First-principles data

Formula  Case  Theory  Remark  Result
undercoordinated C atom with three Si neighbours near the interface of 4H-SiC/SiO2 on the polar faces of the 4H-SiC  0.8 Å into the 4H-SiC from interface 2, the C face, (000-1), of 4H-SiC against SiO2, total charge 0, reaction: C• + H2 → C-H + H  r2SCAN meta-GGA  one path at one site in one model; the same calculation in HSE06 missed its lab check  energy of the initial state relative to the neutral dangling bond alone and H2 in the gas 0.00 eV; energy of the transition state relative to the neutral dangling bond alone and H2 in the gas 0.66 eV; energy of the final state relative to the neutral dangling bond alone and H2 in the gas 0.22 eV; reaction energy from separated reactants to separated products 0.29 eV
Si dangling-bond defect of the N_2O≡Si type near the interface of Si2N2O on Si(001)  3.5 Å into the amorphous Si2N2O from interface 1, total charge 0, reaction: Si• + H2 → Si-H + H  HSE06 hybrid DFT  one path at one site in one model; not checked against measurements  energy of the initial state relative to the neutral dangling bond alone and H2 in the gas 0.65 eV; energy of the transition state relative to the neutral dangling bond alone and H2 in the gas 0.89 eV; energy of the final state relative to the neutral dangling bond alone and H2 in the gas 0.81 eV; reaction energy from separated reactants to separated products 0.45 eV
a Si dangling bond (backed by three C) near the interface of Al2O3 on 4H-SiC(0001)  0.9 Å into the 4H-SiC from interface 1, the Si face, (0001), of 4H-SiC against Al2O3, total charge 0, reaction: Si• + H2 → Si-H + H  HSE06 hybrid DFT  one path at one site in one model; this method missed its lab check  energy of the initial state relative to the neutral dangling bond alone and H2 in the gas 0.92 eV; reaction energy from separated reactants to separated products 0.79 eV
a Ge dangling bond (backed by three Si) near the interface of SiO2 on relaxed Si0.75Ge0.25(001)  0.5 Å into the Si0.75Ge0.25 from interface 2, total charge 0, reaction: Ge• + H2 → Ge-H + H  r²SCAN+rVV10  one path at one site in one model; the released atom ends up bonded, not free; the reactants have a lower arrangement; the same calculation in HSE06 missed its lab check  energy of the initial state relative to the neutral dangling bond alone and H2 in the gas 0.68 eV
an N dangling bond (backed by three Ga) near the interface of Si3N4 on the polar faces of Al0.25Ga0.75N  0.9 Å into the Al0.25Ga0.75N from interface 2, the N face, (000-1), of Al0.25Ga0.75N against Si3N4, total charge 0, reaction: N• + H2 → N-H + H  r2SCAN meta-GGA  one path at one site in one model; the released atom ends up bonded, not free; the start is hardly a minimum; not checked against measurements  energy of the initial state relative to the neutral dangling bond alone and H2 in the gas 0.79 eV
SiO2:N on Si(001)  Si dangling bond (backed by three Si, a centre of the Pb family) near the interface, 1.0 Å into the Si from interface 1, total charge 0, reaction: Si• + H2 → Si-H + H  r²SCAN+rVV10  one path at one site in one model; the released atom ends up bonded, not free; the same calculation in HSE06 missed its lab check  energy of the initial state relative to the neutral dangling bond alone and H2 in the gas 0.68 eV; energy of the transition state relative to the neutral dangling bond alone and H2 in the gas 0.92 eV; energy of the final state relative to the neutral dangling bond alone and H2 in the gas 0.66 eV; reaction energy from separated reactants to separated products 1.41 eV
N dangling bond with three Ga back bonds close to the interface of SiO2 on (1-100) GaN  0.7 Å into the GaN from interface 2, total charge 0, reaction: N• + H2 → N-H + H  LC-ωPBE  one path at one site in one model; not checked against measurements  energy of the initial state relative to the neutral dangling bond alone and H2 in the gas 0.02 eV; energy of the transition state relative to the neutral dangling bond alone and H2 in the gas 0.31 eV; energy of the final state relative to the neutral dangling bond alone and H2 in the gas -0.51 eV; reaction energy from separated reactants to separated products -0.53 eV
N dangling bond (backed by two Si) near the interface of Si3N4 on the polar faces of GaN  5.2 Å into the amorphous Si3N4 from interface 1, the Ga face, (0001), of GaN against Si3N4, total charge 0, reaction: N• + H2 → N-H + H  r2SCAN meta-GGA  one path at one site in one model; not checked against measurements  energy of the initial state relative to the neutral dangling bond alone and H2 in the gas 0.42 eV; energy of the transition state relative to the neutral dangling bond alone and H2 in the gas 1.03 eV; energy of the final state relative to the neutral dangling bond alone and H2 in the gas 0.31 eV; reaction energy from separated reactants to separated products 0.31 eV
Ga dangling bond back-bonded to three N atoms near the interface of SiO2 on the polar faces of Al0.25Ga0.75N  0.6 Å into the Al0.25Ga0.75N from interface 1, the metal face, (0001), of Al0.25Ga0.75N against SiO2, total charge 0, reaction: Ga• + H2 → Ga-H + H  r2SCAN meta-GGA  one path at one site in one model; the H2 is bound to the site; the released atom ends up bonded, not free; not checked against measurements  energy of the initial state relative to the neutral dangling bond alone and H2 in the gas -0.28 eV; energy of the transition state relative to the neutral dangling bond alone and H2 in the gas 0.96 eV; energy of the final state relative to the neutral dangling bond alone and H2 in the gas -0.10 eV; reaction energy from separated reactants to separated products 1.29 eV